Calculated properties

A sheet of TiSSe (space group P3m1) (3 layers) was studied in LDA, where its electronic DOS in a window of about ±0.2 eV centered on the Fermi energy equals 0.255 states/eV per atom.

the rhombohedral LiMoC₂ (11-20) surface (space group R-3m) (film 9.2 angstroms in thickness) was studied in LDA, where its electronic DOS in a window of about ±0.2 eV centered on the Fermi energy equals 0.400 states/eV per atom.

A slab cut parallel to the (10-10) plane of MnSb (t ≈ 10 Å, outermost Sb atoms replaced with P) was studied in r2SCAN, where its electronic DOS in a window of about ±0.2 eV centered on the Fermi energy equals 0.392 states/eV per atom, its spin polarisation of the electronic states near the Fermi level equals -2.68 % and its maximum site-projected spin moment equals 3.695 Bohr magnetons.

Within WC, a slab cut parallel to the (10-10) plane of VP (thickness t ≈ 8 Å) is found to have an electronic DOS in a window of about ±0.2 eV centered on the Fermi energy of 0.914 states/eV per atom.

Within PBEsol, the rhombohedral VWCN (11-20) surface (space group R3m) (film 6.0 angstroms in thickness) is found to have an electronic DOS in a window of about ±0.2 eV centered on the Fermi energy of 0.512 states/eV per atom.

Within PBEsol, the orthorhombic ordered TaW₁.₅Mo₀.₅ (010) surface (space group Cmm2) (film 6.8 angstroms in thickness) is found to have an electronic DOS in a window of about ±0.2 eV centered on the Fermi energy of 0.880 states/eV per atom.

the orthorhombic PtPdZn₂ (110) surface (space group Pmmm) (film 4.4 angstroms in thickness) was studied in PBE, where its electronic DOS in a window of about ±0.2 eV centered on the Fermi energy equals 0.278 states/eV per atom.

Within LDA, VSnS2Se2 (space group Pm) is found to have an electronic DOS in a window of about ±0.2 eV centered on the Fermi energy of 0.530 states/eV per atom, a spin polarisation of the electronic states near the Fermi level of 21.64 % and a maximum site-projected spin moment of 0.488 Bohr magnetons.

A slab cut parallel to the (001) plane of Ru₂Al₃ (thickness t ≈ 7 Å) was studied in PW91 (remark: doubtful), where its electronic DOS in a window of about ±0.2 eV centered on the Fermi energy equals 0.212 states/eV per atom.

Within PBEsol, the orthorhombic Al₂Cu (001) surface (space group Immm) (film 16.6 angstroms in thickness) is found to have an electronic DOS in a window of about ±0.2 eV centered on the Fermi energy of 0.326 states/eV per atom.

Within PBE, the orthorhombic PtPdGe₂ (010) surface (space group Pmn2₁) (film 11.6 angstroms in thickness) is found to have an electronic DOS in a window of about ±0.2 eV centered on the Fermi energy of 0.357 states/eV per atom.

Within PBEsol, the L10 PdPt (101) surface (film 6.7 angstroms in thickness) is found to have an electronic DOS in a window of about ±0.2 eV centered on the Fermi energy of 2.111 states/eV per atom.

A (0001) film of Te (about 14 Å thick, with Se for the outermost Te) was studied in r2SCAN, where its electronic DOS in a window of about ±0.2 eV centered on the Fermi energy equals 0.334 states/eV per atom.

the hexagonal WCr₂P₃ (11-20) surface (space group P-6m2) (film 4.7 angstroms in thickness) was studied in PBEsol (remark: doubtful), where its electronic DOS in a window of about ±0.2 eV centered on the Fermi energy equals 0.548 states/eV per atom.

A 2D form of monoclinic NbWS₄ (space group Pm) (thickness 1 layer) was studied in LDA, where its electronic DOS in a window of about ±0.2 eV centered on the Fermi energy equals 0.491 states/eV per atom.

Within PBE, tetragonal TaTiRu₂ (space group P4/mmm) is found to have an electronic DOS in a window of about ±0.2 eV centered on the Fermi energy of 0.770 states/eV per atom and a ⟨v_F⟩ of 3.164 10⁵ m/s.

Pt2GeSi (space group P21/m) was studied in LDA, where its electronic DOS in a window of about ±0.2 eV centered on the Fermi energy equals 0.265 states/eV per atom.

Within PBEsol, the (010) surface of NbW (space group Cmmm) (6.7 Å film) is found to have an electronic DOS in a window of about ±0.2 eV centered on the Fermi energy of 0.968 states/eV per atom.

Within PBEsol, the orthorhombic ordered Zr₀.₅Ti₀.₅Si₂ (110) surface (space group F222) (film 6.4 angstroms in thickness) is found to have an electronic DOS in a window of about ±0.2 eV centered on the Fermi energy of 0.521 states/eV per atom.

Within PBEsol+U, orthorhombic TiIrO₄ (space group Cmmm) is found to have an electronic DOS in a window of about ±0.2 eV centered on the Fermi energy of 0.382 states/eV per atom.

A (001) film of ZrC (about 9 Å thick) was studied in RPBE, where its electronic DOS in a window of about ±0.2 eV centered on the Fermi energy equals 0.163 states/eV per atom.

the tetragonal WGeSi (110) surface (space group I4mm) (film 9.2 angstroms in thickness) was studied in PBEsol, where its electronic DOS in a window of about ±0.2 eV centered on the Fermi energy equals 0.564 states/eV per atom.

tetragonal Si₃CGe₂ (space group I-4m2) was studied in PBE (remark: doubtful), where its electronic DOS in a window of about ±0.2 eV centered on the Fermi energy equals 0.027 states/eV per atom.

Within PBE+SOC, a sheet of ZrSeTe (space group P3m1) (1 layer) is found to have an electronic DOS in a window of about ±0.2 eV centered on the Fermi energy of 0.262 states/eV per atom.

A slab cut parallel to the (110) plane of Li (thickness t ≈ 7 Å) was studied in LDA (VWN)+SOC, where its electronic DOS in a window of about ±0.2 eV centered on the Fermi energy equals 0.535 states/eV per atom.

the orthorhombic Ti₂CrN₃ (001) surface (space group Immm) (film 8.8 angstroms in thickness) was studied in PBEsol, where its electronic DOS in a window of about ±0.2 eV centered on the Fermi energy equals 0.415 states/eV per atom, its spin polarisation of the electronic states near the Fermi level equals 7.66 % and its maximum site-projected spin moment equals 1.784 Bohr magnetons.

The (100) surface of D022 TiAl3 (space group I4/mmm) (7.6 Å film) was studied in PBEsol, where its electronic DOS in a window of about ±0.2 eV centered on the Fermi energy equals 0.741 states/eV per atom.

A sheet of TiZrPTe2 (space group R3m) (1 layer) was studied in PBE+D2, where its electronic DOS in a window of about ±0.2 eV centered on the Fermi energy equals 0.481 states/eV per atom.

the tetragonal IrNiCuAl₃ (110) surface (space group P4mm) (film 4.2 angstroms in thickness) was studied in BLYP, where its electronic DOS in a window of about ±0.2 eV centered on the Fermi energy equals 0.478 states/eV per atom.

cubic TiAg₃ (space group Pm-3m) was studied in LDA (VWN), where its electronic DOS in a window of about ±0.2 eV centered on the Fermi energy equals 1.469 states/eV per atom, its spin polarisation of the electronic states near the Fermi level equals 51.11 % and its maximum site-projected spin moment equals 1.192 Bohr magnetons.

the orthorhombic TiPtSi₂ (100) surface (space group Pmn2₁) (film 8.1 angstroms in thickness) was studied in r2SCAN, where its electronic DOS in a window of about ±0.2 eV centered on the Fermi energy equals 0.419 states/eV per atom.

Within rev-vdW-DF2, ZrPt2Se3Te3 (space group Cm) is found to have an electronic DOS in a window of about ±0.2 eV centered on the Fermi energy of 0.271 states/eV per atom.